First-principles data

Y4Ir4Ga (space group No. 12), Va_Y^0 (6-fold site), relative to the pure elements, supercell of 27 atoms by r2SCAN+SOC (remark: doubtful: it includes the strain energy of another functional's geometry) => E_form 4.05 eV
RbBS2, (11-20) slab, roughly 8 angstroms thick by vdW-DF-C09 => electron affinity (EA) 1.16 eV
Mg2AgGaSe4 (space group No. 121) by DD-PBE0 => calculated electronic band gap 2.64 eV
Co3PdNi6 (space group No. 11), (0 1 0) surface plane, 5.2-Å-thick slab by HISS (remark: doubtful: it includes the strain energy of another functional's geometry) => E_surf 1.10 J m⁻²
CdHg2S3 (space group No. 119), Va_S^0 (next to 4 Hg), 30-atom host supercell by DFT-r2SCAN => calculated maximum gap around the Fermi energy 1.093 eV, calculated HOMO-LUMO energy gap ΔE_HL 1.093 eV
PdAl2 (space group No. 225) by r2SCAN+D3(BJ) (remark: doubtful) => density of states within about 0.4 eV of the Fermi energy 0.327 states/eV per atom
Sc7CoCl12 (space group R-3), neutral Cl interstitial, 40-atom cell, from the pure elements by MACE-MPA-0 (machine-learned potential) => E_form -1.16 eV
Ca2Zn2CuAl (space group Cmcm) by DFT-PBEsol => formation energy per atom -0.26 eV per atom
TiRhZn (space group No. 164), Nb_Ti, 1/12 substitution by DFT (LDA) => density of states within about 0.4 eV of the Fermi energy 0.605 states/eV per atom
ScInGaN3 (space group No. 156) by AM05 => calculated maximum gap around the Fermi energy 0.949 eV, calculated HOMO-LUMO energy gap ΔE_HL 0.949 eV
MgPt7 (space group No. 225), Pd_Pt (next to 12 Pt), 1/28 substitution by r2SCAN+SOC (remark: doubtful: it includes the strain energy of another functional's geometry) => ΔE_sub 0.03 eV
SrCu2AsSb (space group No. 129), (1 0 0) surface plane, 4.4-Å-thick slab by DFT-PBEsol => density of states within about 0.2 eV of the Fermi energy 0.464 states/eV per atom
Au6Cu (space group No. 123), Va_Au^0 (12-fold site), 28-atom host supercell by DFT-HSE06 => density of states within about 0.4 eV of the Fermi energy 0.216 states/eV per atom
zinc blende mercury(II) sulfide, Pt_Hg, 1/16 substitution by DFT-r2SCAN => length of lattice vector a 5.901 Å, doped-site bond distance d_avg, averaged over the 4 nearest neighbours 2.357 Å, per-atom volume change ΔV/V_0 -1.370 %
Ta4CoSi (space group No. 97), Va_Ta^0, 24-atom host supercell by MGGAC => density of states within about 0.4 eV of the Fermi energy 0.795 states/eV per atom
PdSnSe2 (space group No. 166) by DFT-r2SCAN => formation energy per atom -0.32 eV per atom
MgScCo4B4 (space group No. 123), Co_B^0 (site 1 of 2), relative to the pure elements, supercell of 40 atoms by DFT-HSE06 (remark: doubtful: it includes the strain energy of another functional's geometry) => E_form 2.66 eV
Zr2Ru3PdSi3 (space group No. 38), (0 1 0) surface plane, 21.7-Å-thick slab by HSE12s => vacuum work function 3.73 eV
YRhH6 (space group No. 166), La_Y, 1/8 substitution by DFT-HSE06 => calculated maximum gap around the Fermi energy 1.999 eV, calculated HOMO-LUMO energy gap ΔE_HL 1.999 eV
Ta4GaAlC2 (space group P-6m2), P substituting for C, 1 in 8 by DFT-r2SCAN (remark: doubtful) => ΔE_sub 2.46 eV
Rh4SiP (space group No. 166), Sb_P, 1/4 substitution by DFT-PBEsol => density of states within about 0.4 eV of the Fermi energy 0.589 states/eV per atom
Ca2RuRh3Si4 (space group No. 115), Ru_i^0, 30-atom host supercell by OFR2 => density of states within about 0.4 eV of the Fermi energy 0.387 states/eV per atom
Ta3Al2 (space group No. 127), (1 0 0) surface plane, 13.8-Å-thick slab by DFT-HSE06 => vacuum work function 4.31 eV
Pt7PdGe3Si5 (space group No. 6), Va_Si^0 (site 4 of 5), 32-atom host supercell by DFT-r2SCAN => average outward displacement of the defect's nearest neighbors -0.002 Å, displacement d_max of the most displaced host atom 0.135 Å
FrRb4H5 (space group Immm), F substituting for H (site 1 of 3), 1 in 15 by DFT-r2SCAN => ΔE_sub -5.18 eV
NbAu2 (space group No. 191), Zr_Au, 8.33% Zr-doped by WC => density of states within about 0.4 eV of the Fermi energy 0.639 states/eV per atom
CaZrMn4Si4 (space group No. 123), Ga_Si (site 2 of 2), 1/16 substitution by DFT-HSE06 (remark: doubtful: the average over energy may be far from the value at the Fermi level itself, and can even change the other way) => near-E_F spin polarization -24.12 %
Sc10BC (space group No. 12) by DFT-r2SCAN (remark: doubtful: it includes the strain energy of another functional's geometry) => formation energy per atom -0.12 eV per atom
LiScI4 (space group C2/m), Te substituting for I (next to 1 Li and 2 Sc), 1 in 24 by TM => total magnetic moment per cell 1 μ_B, largest on-site spin moment 0.388 μ_B
zinc blende ZnS, Te_Zn, 1/16 substitution by DFT-r2SCAN => length of lattice vector a 5.455 Å, doped-site bond distance d_avg, averaged over the 4 nearest neighbours 2.782 Å, per-atom volume change ΔV/V_0 3.697 %
HfAuAg (space group P4/nmm), (100) surface, 6.9 Å film by DFT-HSE06 => calculated electronic band gap 0.00 eV
iron monoarsenide, (001) slab, ~9 Å thick, outermost As replaced by Bi by DFT-HSE06 => density of states within about 0.2 eV of the Fermi energy 0.178 states/eV per atom, near-E_F spin polarization 49.36 %, largest on-site spin moment 2.935 μ_B